First-principles data

Crystal, System, Method, Remark, Reactive adsorption energy from the gas (negative if exothermic) [eV]
MeCHO adsorbed on amorphous SiO2 with 2.1 OSiMe3 and 2.1 OH per nm², "coverage 0.69 per nm², reacted: C3H7O (with CH3 from the surface, on Si)", r²SCAN+rVV10, "not checked against measurements; one small patch, and a learned potential made the glass; the surface is metastable, as it has a lower form; other products may be lower", -1.87
SiCl₂ adsorbed on H-terminated Si(100)-(2×1) with one H per dimer atom, "coverage 0.85 per nm², reacted: its Si on 2 Si, inserted into a surface bond, and in the surface 1 Si-Si bond opened", RPBE-D3//r²SCAN+rVV10, not checked against measurements; other products may be lower, -0.60